Simulation summary

At the transition-state theory on HSE06-D3(BJ)//r2SCAN+rVV10 level, the reaction SiMe2(nBu)(NMe2) → SiMe2(nBu)* + NMe2* (SiMe2(nBu)(NMe2) = butyl(dimethylamino)dimethylsilane) on amorphous Al2O3 with 7.2×10¹⁴ OH/cm² (2.22 nm² slab cell, gas phase at 10 Pa) (remark: r2SCAN+rVV10 missed its lab check on sticking probabilities; one patch of a glass that a learned potential made; the product can fall back, so it assumes a further step that takes 1 s; the slab has a lower form; with estimated vibrations) shows a log10 of the net rate per site in s⁻¹, ignoring competing reactions (150 °C) of -19.1, a log10 of the net rate per site in s⁻¹, ignoring competing reactions (250 °C) of -18.8, a log10 of the net rate per site in s⁻¹, ignoring competing reactions (350 °C) of -18.6 and a log10 of the net rate per site in s⁻¹, ignoring competing reactions (450 °C) of -18.5.
At the transition-state theory on ωB97M-V//r2SCAN+rVV10 level, the reaction O-H* + RuCpEt(CO)2 → O-RuEt(CO)2* + CpH (RuCpEt(CO)2 = dicarbonyl(cyclopentadienyl)(ethyl)ruthenium) at a full inhibitor layer of bis(dimethylamino)dimethylsilane (bound by SiMe2(NMe2)2 + H* → SiC4H12N* + C2H7N; 0.7 per nm²) on methylated a-SiO2 (SiOCH model) with 2.8 Si-CH3 and 1.4 OH per nm² (1.45 nm² slab cell, gas phase at 10 Pa) (remark: not checked against measurements; one patch of a glass that a learned potential made; the slab may have a lower form; with estimated vibrations) shows a log10 of the net rate per site in s⁻¹, ignoring competing reactions (150 °C) of -19.7, a log10 of the net rate per site in s⁻¹, ignoring competing reactions (250 °C) of -15.4 and a log10 of the net rate per site in s⁻¹, ignoring competing reactions (350 °C) of -12.8.
At the transition-state theory on r2SCAN+rVV10 level, the reaction N-H* + RuCpEt(CO)2 → N-Ru(C5H5)(CO)2* + C2H6 (RuCpEt(CO)2 = dicarbonyl(cyclopentadienyl)(ethyl)ruthenium) on amorphous Si3N4 with 4.3 NH2 and 4.3 NH per nm² (1.16 nm² cell, gas at 10 Pa) (remark: this method missed its lab check on sticking probabilities; its edge-sharing tetrahedra may be unusually reactive; one patch of a glass that a learned potential made; the slab has a lower form; with estimated vibrations) shows a log10 of the net rate per site in s⁻¹, ignoring competing reactions (150 °C) of -19.8, a log10 of the net rate per site in s⁻¹, ignoring competing reactions (250 °C) of -16.5, a log10 of the net rate per site in s⁻¹, ignoring competing reactions (350 °C) of -14.3 and a log10 of the net rate per site in s⁻¹, ignoring competing reactions (450 °C) of -12.6.
At the transition-state theory on optB88-vdW//r2SCAN+rVV10 level, the reaction [C4H9S]* + Ru(tmm)(CO)3 → [C4H9S]Ru(tmm)(CO)2* + CO (Ru(tmm)(CO)3 = tricarbonyl(trimethylenemethane)ruthenium) at a full inhibitor layer of butanethiol (bound by BuSH → C4H9S* + H*; 5.1 per nm²) on bare TiSi2(001) in the C54 phase (1.57 nm² slab cell, gas phase at 10 Pa) (remark: not checked against measurements; a structure isn't fully relaxed; from a constrained structure, not a true saddle; the final products' energy is unknown; the slab has a lower form; with estimated vibrations) shows a log10 of the net rate per site in s⁻¹, ignoring competing reactions (150 °C) of -49.8, a log10 of the net rate per site in s⁻¹, ignoring competing reactions (250 °C) of -40.7 and a log10 of the net rate per site in s⁻¹, ignoring competing reactions (350 °C) of -34.5.
At the transition-state theory on r2SCAN+rVV10 level, the reaction RuCp2 → C10H9Ru* + H* (by C-H scission; RuCp2 = bis(cyclopentadienyl)ruthenium) at a full inhibitor layer of pyridine (bound by pyridine → pyridine*; 2.5 per nm²) on bare ruthenium(0001) (1.57 nm² slab cell, gas phase at 10 Pa) (remark: not checked against measurements; assumes that the H is carried off; the inhibitors move aside, over an unknown barrier; with estimated vibrations) shows a log10 of the net rate per site in s⁻¹, ignoring competing reactions (150 °C) of -4.1, a log10 of the net rate per site in s⁻¹, ignoring competing reactions (250 °C) of -3.4 and a log10 of the net rate per site in s⁻¹, ignoring competing reactions (350 °C) of -2.8.
At the transition-state theory on optB88-vdW//r2SCAN+rVV10 level, the reaction [C5H7O2]* + Ru(EtCp)(dmpd) → dmpd* + [C5H7O2]Ru(EtCp)* (Ru(EtCp)(dmpd) = (2,4-dimethylpentadienyl)(ethylcyclopentadienyl)ruthenium) at a full inhibitor layer of acetylacetone (enol) (bound by Hacac → C5H7O2* + ½ H2; 3.4 per nm²) on pristine (100) surface of TiN (1.78 nm² slab cell, gas phase at 10 Pa) (remark: not checked against measurements; from a constrained structure, not a true saddle; its electronic state is in doubt; the final products' energy is unknown; with estimated vibrations) shows a log10 of the net rate per site in s⁻¹, ignoring competing reactions (150 °C) of -70.8, a log10 of the net rate per site in s⁻¹, ignoring competing reactions (250 °C) of -57.5 and a log10 of the net rate per site in s⁻¹, ignoring competing reactions (350 °C) of -48.5.
At the transition-state theory on r2SCAN+rVV10 level, the reaction MoCl5 → MoCl4* + Cl* at a full inhibitor layer of pyridine (bound by pyridine → C5H4N* + ½ H2; 4.7 per nm²) on bare copper(111) (1.48 nm² slab cell, gas phase at 10 Pa) (remark: not checked against measurements; a product has no bond to the surface, and might desorb; each molecule is taken to wait as the bound ion; from a constrained structure, not a true saddle; the adsorbed precursor is ionized, so this holds only at about one per cell; the inhibitors move aside, over an unknown barrier; the product can fall back, so it assumes a further step that takes 1 s; the top may be a constrained point on the way into the layer; with estimated vibrations) shows a log10 of the net rate per site in s⁻¹, ignoring competing reactions (250 °C) of -6.0, a log10 of the net rate per site in s⁻¹, ignoring competing reactions (400 °C) of -4.8 and a log10 of the net rate per site in s⁻¹, ignoring competing reactions (550 °C) of -4.0.
According to transition-state theory on HSE06-D3(BJ)//r2SCAN+rVV10, the reaction [C2H5O]* + Hf(NMe2)4 → NMe2* + [C2H5O]Hf(NMe2)3 (Hf(NMe2)4 = tetrakis(dimethylamido)hafnium) at a full inhibitor layer of ethanol (bound by EtOH + OH* → C2H5O* + H2O; 5.9 per nm²), less one molecule per cell, on amorphous HfO2 with 6.7×10¹⁴ OH/cm² (1.19 nm² slab cell, gas phase at 10 Pa) (remark: not checked against measurements; a higher saddle may lie on the way; an unconfirmed saddle; one patch of a glass that a learned potential made; with estimated vibrations) has a log10 of the net rate per site in s⁻¹, ignoring competing reactions (150 °C) of -25.1, a log10 of the net rate per site in s⁻¹, ignoring competing reactions (250 °C) of -21.8 and a log10 of the net rate per site in s⁻¹, ignoring competing reactions (350 °C) of -19.5.
According to transition-state theory on optB88-vdW//r2SCAN+rVV10, the reaction C2H3O2* + H2O → AcOH + OH* at a full inhibitor layer of acetic acid (bound by AcOH → C2H3O2* + ½ H2; 7.4 per nm²) on bare W(110) (1.48 nm² cell, gas at 10 Pa) (remark: r2SCAN+rVV10 missed its lab check on layers' densities and losses; a higher saddle may lie on the way; an unconfirmed saddle; an upper limit; the loss may only thin the layer) has a log10 of the net rate per site in s⁻¹, ignoring competing reactions (150 °C) of -26.2, a log10 of the net rate per site in s⁻¹, ignoring competing reactions (250 °C) of -21.1, a log10 of the net rate per site in s⁻¹, ignoring competing reactions (350 °C) of -17.7 and a log10 of the net rate per site in s⁻¹, ignoring competing reactions (450 °C) of -15.2.
According to transition-state theory on rev-vdW-DF2//r2SCAN+rVV10, the reaction Hf(NMe2)4 → C8H23HfN4* + H* (by C-H scission; Hf(NMe2)4 = tetrakis(dimethylamido)hafnium) on bare molybdenum(110) (1.12 nm² slab cell, gas phase at 10 Pa) (remark: this method missed its lab check on sticking probabilities) has a log10 of the net rate per site in s⁻¹, ignoring competing reactions (150 °C) of 4.1, a log10 of the net rate per site in s⁻¹, ignoring competing reactions (250 °C) of 4.1, a log10 of the net rate per site in s⁻¹, ignoring competing reactions (350 °C) of 4.0 and a log10 of the net rate per site in s⁻¹, ignoring competing reactions (450 °C) of 4.0.